DFT results

Calculations on monoclinic HgS2C2N2 [C2/m] with DFT (r2SCAN) yield a magnetic moment per atom of 0.00 Bohr magnetons per atom. With HSE06+D3, we obtain for monoclinic Al2S3 [Cc] a magnetic moment per atom of 0.00 Bohr magnetons per atom. Calculations on ScO [Fm-3m] with r²SCAN+rVV10 yield a magnetic moment per atom of 0.00 Bohr magnetons per atom. Calculations on Ta2MoSn [P42/mmc] with DFT (r2SCAN) yield a magnetic moment per atom of 0.00 Bohr magnetons per atom. Calculations on tetragonal CaNaP [P4/nmm] with DFT (PBEsol) yield a magnetic moment per atom of 0.00 Bohr magnetons per atom. With DFT (r2SCAN), we obtain for trigonal NiLi2N [P-3m1] a magnetic moment per atom of 0.00 Bohr magnetons per atom. With DFT (r2SCAN), we obtain for monoclinic NbCo2CsS6 [C2] a magnetic moment per atom of 0.00 Bohr magnetons per atom. With r²SCAN+D4, we obtain for hexagonal AlBiTe3 [P63mc] a magnetic moment per atom of 0.00 Bohr magnetons per atom. Calculations on monoclinic NbTiYO6 [P21/m] with DFT (r2SCAN) yield a magnetic moment per atom of 0.00 Bohr magnetons per atom. With DFT (r2SCAN), we obtain for cubic Ga4Ni4Ca3 [I-43m] a magnetic moment per atom of 0.00 Bohr magnetons per atom. With r²SCAN+rVV10, we obtain for SrIn2Se2 [R-3m] a magnetic moment per atom of 0.00 Bohr magnetons per atom. With r²SCAN+rVV10, we obtain for monoclinic Mo2NaP4H [P21/m] a magnetic moment per atom of 0.00 Bohr magnetons per atom. With DFT (r2SCAN), we obtain for cubic FeMoTi2 [Fm-3m] a magnetic moment per atom of 0.31 Bohr magnetons per atom. With r²SCAN+rVV10, we obtain for trigonal NiGeSi2 [P-3m1] a magnetic moment per atom of 0.00 Bohr magnetons per atom. With DFT (r2SCAN), we obtain for orthorhombic TcMgB4 [Pbam] (remark: the magnetic order is undecided) a magnetic moment per atom of 0.04 Bohr magnetons per atom. With DFT (r2SCAN), we obtain for tetragonal InRbBr2F2 [P4/mmm] a magnetic moment per atom of 0.00 Bohr magnetons per atom. Calculations on KNaNiO3 [Cmcm] with r²SCAN+U yield a magnetic moment per atom of 0.00 Bohr magnetons per atom. Calculations on cubic AlY3 [Pm-3m] with DFT (r2SCAN) yield a magnetic moment per atom of 0.36 Bohr magnetons per atom. With DFT (r2SCAN), we obtain for monoclinic MoK3N3 [C2/m] a magnetic moment per atom of 0.00 Bohr magnetons per atom. Calculations on I3Cl [Pmmn] with r²SCAN+rVV10 yield a magnetic moment per atom of 0.00 Bohr magnetons per atom. With DFT (r2SCAN), we obtain for tetragonal Au2Rb4O [I4/mmm] a magnetic moment per atom of 0.00 Bohr magnetons per atom. With DFT (r2SCAN), we obtain for tetragonal HgRuKAs [P4/nmm] a magnetic moment per atom of 0.00 Bohr magnetons per atom. With DFT (r2SCAN), we obtain for tetragonal ThBiTe [P4/nmm] a magnetic moment per atom of 0.00 Bohr magnetons per atom. Calculations on hexagonal ZrIn2Si3O9 [P63/m] with DFT (r2SCAN) yield a magnetic moment per atom of 0.00 Bohr magnetons per atom. With DFT (r2SCAN), we obtain for KAsP2O8 [C2/m] a magnetic moment per atom of 0.00 Bohr magnetons per atom. With DFT (r2SCAN), we obtain for orthorhombic In6Ba [Cmmm] a magnetic moment per atom of 0.00 Bohr magnetons per atom. With DFT (r2SCAN), we obtain for W2O3N2 [P2/c] a magnetic moment per atom of 0.00 Bohr magnetons per atom. Calculations on ZrTi2O3 [P-62m] with DFT (r2SCAN) yield a magnetic moment per atom of 0.00 Bohr magnetons per atom. Calculations on orthorhombic SiC [Amm2] with r²SCAN+rVV10 yield a magnetic moment per atom of 0.00 Bohr magnetons per atom. Calculations on bismuthinite (Bi2S3) [Pnma] with r²SCAN+rVV10 yield a magnetic moment per atom of 0.00 Bohr magnetons per atom. Calculations on trigonal Nb2PbO6 [P-3] with r²SCAN+rVV10 yield a magnetic moment per atom of 0.00 Bohr magnetons per atom. Calculations on triclinic CsSiPTe [P-1] with r²SCAN+rVV10 yield a magnetic moment per atom of 0.00 Bohr magnetons per atom.